Within a mean-field microkinetic model on RPBE//rev-vdW-DF2 (worse than guessing on published processes), the three-pulse thermal ALD process for NbSi2 with NbI5 first, SiH4 second and H2 third on Si-terminated NbSi2(10-12) (doses: 10 Pa for 2 s then 100 Pa for 10 s then 100 Pa for 10 s, with 5 s purges) (remark: this model missed its lab check; saturation is unsure, as dense layers rebuild the surface; etching; that may be false, as this functional puts deposition too far uphill; the amount may depend on the film's assumed reach) is found to have a net GPC (Nb, 400 °C) of -5.0 atoms/nm² and a net GPC (Si, 400 °C) of -10 atoms/nm².